First-principles data

With BEEF-vdW on rescaled rev-vdW-DF2 geometries, we obtain for one boron atom incorporated on the ruthenium sublattice of RuAl at 1.3 Å below the aluminum-terminated (100) face (B does not stay on-site when relaxed) (remark: the same calculation in rev-vdW-DF2 missed its lab check on pure metals) a substitution energy of B for Ru (B referenced to gas-phase BH₃ minus 3/2 H₂, Ru to solid Ru) of 1.77 eV and an energy of segregation from the corresponding site 4.3 Å deep to this site (negative if favorable) of 0.28 eV.
Calculations on vapor-phase AlCl(SH) splitting into neutral AlCl and SH fragments with PBE0-D3(BJ)//ωB97X-D3(BJ) (remark: not checked against measurements) yield a ΔE_diss(0 K) of 2.15 eV.